Task: estimate the r2SCAN result for a neutral F vacancy (V_{F}) in CdOsF₆ in R3̄ (32 atoms per supercell).
Answer: mean outward shift of the defect site's first shell of neighbours -0.294 Å and largest shift of a host atom 0.924 Å

Q: What does r2SCAN give for a neutral Ir vacancy (V_{Ir}) (site 2 of 3) in La₂Ir₄CoAs₃ in P4̄m2 (30 atoms per supercell)?
A: The mean outward shift of the defect site's first shell of neighbours is -0.079 Å and the largest shift of a host atom is 0.095 Å.

Q: What does r2SCAN+D3(BJ) give for a neutral Sb vacancy (V_{Sb}) (site 3 of 5) in Sb₁₀Se₃ in R3̄m (52 atoms per supercell)?
A: The mean outward shift of the defect site's first shell of neighbours is -0.165 Å and the largest shift of a host atom is 0.538 Å.

Task: estimate the r2SCAN result for a neutral Ba vacancy (V_{Ba}) in Ba₂GaNbO₆ in P4/mmm (30 atoms per supercell).
Answer: mean outward shift of the defect site's first shell of neighbours 0.037 Å and largest shift of a host atom 0.143 Å

Q: What does r2SCAN give for a neutral Ni vacancy (5-fold site) in Ca2Ni3AlSi4 in P-4m2 (30-atom cell)?
A: The mean outward shift of the defect site's first shell of neighbours is 0.057 Å and the largest shift of a host atom is 0.284 Å.

Q: What does r2SCAN give for a neutral Ga-on-In antisite defect (Ga_{In}) (site 4 of 7) in In₇GaP₇Sb in Cm (32 atoms per supercell)?
A: The mean outward shift of the defect site's first shell of neighbours is -0.132 Å and the largest shift of a host atom is 0.159 Å.

Task: estimate the r2SCAN result for a neutral As vacancy (V_{As}) (site 6 of 6) in GaAlAs₂ in Pm (48 atoms per supercell).
Answer: mean outward shift of the defect site's first shell of neighbours -0.200 Å and largest shift of a host atom 0.591 Å

Q: What does HSE06 give for a neutral S vacancy (V_{S}) (site 2 of 2) in Cd₆S₂SeTe₃ in P3m1 (36 atoms per supercell)?
A: The mean outward shift of the defect site's first shell of neighbours is -0.203 Å and the largest shift of a host atom is 0.934 Å.

Q: What does r2SCAN+rVV10 give for a neutral Mo vacancy (V_{Mo}) (site 2 of 2) in TiMo₃Te₈ in P6̄m2 (36 atoms per supercell)?
A: The mean outward shift of the defect site's first shell of neighbours is -0.019 Å and the largest shift of a host atom is 0.041 Å.

Q: What does r2SCAN give for a neutral Br vacancy in KCaBr3 in R-3 (30-atom cell)?
A: The mean outward shift of the defect site's first shell of neighbours is -0.113 Å and the largest shift of a host atom is 0.328 Å.

Q: What does r2SCAN give for a neutral Co vacancy (V_{Co}) in Mg₂CoZn₃ in R3̄m (24 atoms per supercell)?
A: The mean outward shift of the defect site's first shell of neighbours is -0.008 Å and the largest shift of a host atom is 0.083 Å.

Task: estimate the r2SCAN result for a neutral Be vacancy (V_{Be}) (next to 4 Te) in Be₂Zn₄SeTe₅ in Cm (36 atoms per supercell).
Answer: mean outward shift of the defect site's first shell of neighbours -0.012 Å and largest shift of a host atom 0.138 Å